Computed values

An In atom (with a share of the trapped electrons; neighbours O at 2.09, 2.15, 2.19 and 2.45 Å; nearest metal Zn at 2.65 Å; 1.82 Å from the defect) at an O vacancy holding one H (charge -1; as H on metal; the missing O was bonded to 2 In, 1 Ga and 1 Zn; nearest metals In at 1.8 Å, Zn at 1.9 Å, Ga at 2.3 Å, In at 2.6 Å and Zn at 3.0 Å) in InGaZnO$_{4}$ (amorphous) was studied in r2SCAN meta-GGA (remark: not checked against measurements; a learned potential made the glass; it may ionize in a larger cell; metals trap two of the electrons, and in HSE06 such forms are almost never as stable as charge +1; without the cell's charged background, about 0.2 eV higher per unit of positive charge; with the core hole its sign may differ), where its ΔE$_{B}$(In 1s, initial state) with respect to the pristine-film In average equals -0.54 eV and its initial-state In 1s core-level binding energy shift relative to the same atom in the defect-free structure equals -0.14 eV.
Within r2SCAN meta-GGA, an In atom (bonded to 5 O; to 7 O without the defect; 3.70 Å from the defect) at an O vacancy (charge +2; the missing O was bonded to 1 In, 2 Ga and 1 Zn; nearest metals In at 2.0 Å, Ga at 2.0 Å, Zn at 2.2 Å, Ga at 2.4 Å and Ga at 3.4 Å) in In-Ga-Zn oxide (amorphous, 2:3:1 metal atomic ratio) (remark: not checked against measurements; a learned potential made the glass; includes a lasting rearrangement of the glass; without the cell's charged background, about 0.2 eV higher per unit of positive charge; with the core hole its sign may differ) is found to have a ΔE$_{B}$(In 1s, initial state) with respect to the pristine-film In average of 0.23 eV and an initial-state In 1s core-level binding energy shift relative to the same atom in the defect-free structure of 0.32 eV.
Within r2SCAN meta-GGA, an In atom (bonded to 6 O; 3.78 Å from the defect) at an O vacancy (charge +2; the missing O was bonded to 1 In and 3 Zn; nearest metals Zn at 2.2 Å, Zn at 2.4 Å, Zn at 2.4 Å, In at 2.6 Å and Zn at 3.1 Å) in amorphous indium-zinc oxide (1:3 In:Zn) (remark: not checked against measurements; a learned potential made the glass; without the cell's charged background, about 0.2 eV higher per unit of positive charge; with the core hole its sign may differ) is found to have a ΔE$_{B}$(In 1s, initial state) with respect to the pristine-film In average of -0.20 eV and an initial-state In 1s core-level binding energy shift relative to the same atom in the defect-free structure of -0.21 eV.
An In atom (with a share of the trapped electrons; neighbours O at 2.20, 2.22, 2.30, 2.41 and 2.42 Å; nearest metal In at 2.84 Å; 1.85 Å from the defect) at an O vacancy with one H 2.1 Å away (charge -1; as H on metal; the missing O was bonded to 3 In; the metals nearest to the vacant site are In at 1.6 Å, In at 1.8 Å, In at 2.1 Å, In at 3.6 Å and In at 3.8 Å) in In$_{2}$O$_{3}$ (amorphous) was studied in r2SCAN meta-GGA (remark: not checked against measurements; a learned potential made the glass; it may ionize in a larger cell; metals trap two of the electrons, and in HSE06 such forms are almost never as stable as charge +1; without the cell's charged background, about 0.2 eV higher per unit of positive charge; with the core hole its sign may differ), where its ΔE$_{B}$(In 1s, initial state) with respect to the pristine-film In average equals 0.35 eV and its initial-state In 1s core-level binding energy shift relative to the same atom in the defect-free structure equals 0.34 eV.
An In atom (bonded to 5 O and 1 H; to 6 O without the defect; 1.98 Å from the defect) at interstitial H (charge -1; as H on metal; nearest metals Zn at 2.0 Å, In at 2.0 Å, Zn at 2.0 Å, Zn at 2.3 Å and Zn at 3.1 Å) in amorphous In-Zn oxide (In:Zn = 2:1) was studied in r2SCAN meta-GGA (remark: not checked against measurements; a learned potential made the glass; it may ionize in a larger cell; usually not the lowest form at this charge; without the cell's charged background, about 0.2 eV higher per unit of positive charge; with the core hole its sign may differ), where its ΔE$_{B}$(In 1s, initial state) with respect to the pristine-film In average equals -0.07 eV and its initial-state In 1s core-level binding energy shift relative to the same atom in the defect-free structure equals -0.09 eV.
An In atom (bonded to 6 O; 3.06 Å from the defect) at interstitial H (charge -1; as a hydroxyl; nearest metals Zn at 2.4 Å, Zn at 2.5 Å, In at 2.9 Å, Zn at 3.0 Å and In at 3.1 Å) in amorphous In-Zn oxide (In:Zn = 1:2) was studied in r2SCAN meta-GGA (remark: not checked against measurements; a learned potential made the glass; it may ionize in a larger cell; metals trap two of the electrons, and in HSE06 such forms are almost never as stable as charge +1; includes a lasting rearrangement of the glass; without the cell's charged background, about 0.2 eV higher per unit of positive charge; with the core hole its sign may differ), where its ΔE$_{B}$(In 1s, initial state) with respect to the pristine-film In average equals -0.42 eV and its initial-state In 1s core-level binding energy shift relative to the same atom in the defect-free structure equals -0.56 eV.
Within r2SCAN meta-GGA, an In atom (bonded to 6 O; 3.79 Å from the defect) at interstitial H (charge -1; as H on metal; nearest metals In at 1.9 Å, In at 2.0 Å, Ga at 3.2 Å, Ga at 3.2 Å and In at 3.5 Å) in amorphous indium-gallium oxide (1:2 In:Ga) (remark: not checked against measurements; a learned potential made the glass; usually not the lowest form at this charge; includes a lasting rearrangement of the glass; without the cell's charged background, about 0.2 eV higher per unit of positive charge; with the core hole its sign may differ) is found to have a ΔE$_{B}$(In 1s, initial state) with respect to the pristine-film In average of 0.21 eV and an initial-state In 1s core-level binding energy shift relative to the same atom in the defect-free structure of 0.17 eV.
Within r2SCAN meta-GGA, an In atom (bonded to 5 O; to 6 O without the defect; 3.35 Å from the defect) at interstitial H (charge +1; as a hydroxyl; nearest metals In at 2.6 Å, In at 2.6 Å, In at 2.8 Å, Ga at 2.8 Å and Ga at 3.0 Å) in amorphous indium-gallium oxide (2:1 In:Ga) (remark: not checked against measurements; a learned potential made the glass; without the cell's charged background, about 0.2 eV higher per unit of positive charge; with the core hole its sign may differ) is found to have a ΔE$_{B}$(In 1s, initial state) with respect to the pristine-film In average of 0.13 eV and an initial-state In 1s core-level binding energy shift relative to the same atom in the defect-free structure of 0.35 eV.
Within r2SCAN meta-GGA, an In atom (bonded to 4 O; to 5 O without the defect; 3.70 Å from the defect) at an O vacancy (charge 0; the missing O was bonded to 1 In and 2 Ga; nearest metals In at 1.3 Å, Ga at 1.6 Å, In at 3.5 Å, Ga at 3.5 Å and Ga at 3.5 Å) in amorphous indium-gallium oxide (1:1 In:Ga) (remark: not checked against measurements; a learned potential made the glass; includes a lasting rearrangement of the glass; with the core hole its sign may differ) is found to have a ΔE$_{B}$(In 1s, initial state) with respect to the pristine-film In average of 0.56 eV and an initial-state In 1s core-level binding energy shift relative to the same atom in the defect-free structure of 0.05 eV.
An In atom (bonded to 4 O; to 5 O without the defect; 2.37 Å from the defect) at an O vacancy (charge +2; the missing O was bonded to 2 In and 2 Zn; nearest metals Zn at 2.1 Å, In at 2.2 Å, In at 2.4 Å, Zn at 3.1 Å and In at 3.8 Å) in In-Ga-Zn oxide (amorphous, 3:1:1 metal atomic ratio) was studied in r2SCAN meta-GGA (remark: not checked against measurements; a learned potential made the glass; without the cell's charged background, about 0.2 eV higher per unit of positive charge; with the core hole its sign may differ), where its ΔE$_{B}$(In 1s, initial state) with respect to the pristine-film In average equals 0.54 eV and its initial-state In 1s core-level binding energy shift relative to the same atom in the defect-free structure equals 0.37 eV.
Within r2SCAN meta-GGA, an In atom (bonded to 5 O; 3.90 Å from the defect) at an O vacancy holding two H (charge +2; as one H on metal and a hydroxyl; the missing O was bonded to 4 In; nearest metals In at 2.1 Å, In at 2.3 Å, In at 2.3 Å, In at 2.6 Å and Ga at 3.5 Å) in In-Ga-Zn oxide (amorphous, 3:1:2 metal atomic ratio) (remark: not checked against measurements; a learned potential made the glass; without the cell's charged background, about 0.2 eV higher per unit of positive charge; with the core hole its sign may differ) is found to have a ΔE$_{B}$(In 1s, initial state) with respect to the pristine-film In average of 0.16 eV and an initial-state In 1s core-level binding energy shift relative to the same atom in the defect-free structure of 0.09 eV.
Within r2SCAN meta-GGA, an In atom (bonded to 6 O; 3.75 Å from the defect) at an O vacancy (charge +2; the missing O was bonded to 3 In and 1 Zn; nearest metals In at 2.2 Å, In at 2.4 Å, In at 2.4 Å, Zn at 2.9 Å and Ga at 3.5 Å) in In-Ga-Zn oxide (amorphous, 2:1:1 metal atomic ratio) (remark: not checked against measurements; a learned potential made the glass; includes a lasting rearrangement of the glass; without the cell's charged background, about 0.2 eV higher per unit of positive charge; with the core hole its sign may differ) is found to have a ΔE$_{B}$(In 1s, initial state) with respect to the pristine-film In average of -0.29 eV and an initial-state In 1s core-level binding energy shift relative to the same atom in the defect-free structure of 0.12 eV.
Within r2SCAN meta-GGA, an In atom (bonded to 5 O; 3.63 Å from the defect) at interstitial H (charge +1; as a hydroxyl; nearest metals Ga at 2.3 Å, In at 2.8 Å, Ga at 3.0 Å, Zn at 3.1 Å and Ga at 3.2 Å) in amorphous In-Ga-Zn oxide (In:Ga:Zn = 1:4:1) (remark: not checked against measurements; a learned potential made the glass; includes a lasting rearrangement of the glass; without the cell's charged background, about 0.2 eV higher per unit of positive charge; with the core hole its sign may differ) is found to have a ΔE$_{B}$(In 1s, initial state) with respect to the pristine-film In average of -0.37 eV and an initial-state In 1s core-level binding energy shift relative to the same atom in the defect-free structure of -0.16 eV.
Within r2SCAN meta-GGA, an In atom (bonded to 5 O; 3.80 Å from the defect) at an O vacancy holding one H (charge +1; as H on metal; the missing O was bonded to 1 In, 1 Ga and 2 Zn; nearest metals Ga at 1.9 Å, Zn at 2.3 Å, In at 2.5 Å, Zn at 2.6 Å and Ga at 3.2 Å) in In-Ga-Zn oxide (amorphous, 3:2:1 metal atomic ratio) (remark: not checked against measurements; a learned potential made the glass; includes a lasting rearrangement of the glass; without the cell's charged background, about 0.2 eV higher per unit of positive charge; with the core hole its sign may differ) is found to have a ΔE$_{B}$(In 1s, initial state) with respect to the pristine-film In average of 0.36 eV and an initial-state In 1s core-level binding energy shift relative to the same atom in the defect-free structure of 0.25 eV.
Within r2SCAN meta-GGA, an In atom (bonded to 6 O; 3.56 Å from the defect) at interstitial H (charge -1; as a hydroxyl; nearest metals Zn at 2.6 Å, Zn at 2.6 Å, Zn at 2.6 Å, Ga at 2.6 Å and Zn at 2.8 Å) in amorphous In-Ga-Zn oxide (In:Ga:Zn = 1:3:6) (remark: not checked against measurements; a learned potential made the glass; it may ionize in a larger cell; metals trap two of the electrons, and in HSE06 such forms are almost never as stable as charge +1; includes a lasting rearrangement of the glass; without the cell's charged background, about 0.2 eV higher per unit of positive charge; with the core hole its sign may differ) is found to have a ΔE$_{B}$(In 1s, initial state) with respect to the pristine-film In average of -0.30 eV and an initial-state In 1s core-level binding energy shift relative to the same atom in the defect-free structure of -0.04 eV.
Within r2SCAN meta-GGA, an In atom (bonded to 5 O; to 6 O without the defect; 3.33 Å from the defect) at interstitial H (charge +1; as a hydroxyl; nearest metals In at 2.6 Å, Ga at 2.6 Å, In at 2.7 Å, In at 3.1 Å and In at 3.2 Å) in In-Ga-Zn oxide (amorphous, 2:1:3 metal atomic ratio) (remark: not checked against measurements; a learned potential made the glass; includes a lasting rearrangement of the glass; without the cell's charged background, about 0.2 eV higher per unit of positive charge; with the core hole its sign may differ) is found to have a ΔE$_{B}$(In 1s, initial state) with respect to the pristine-film In average of -0.01 eV and an initial-state In 1s core-level binding energy shift relative to the same atom in the defect-free structure of -0.15 eV.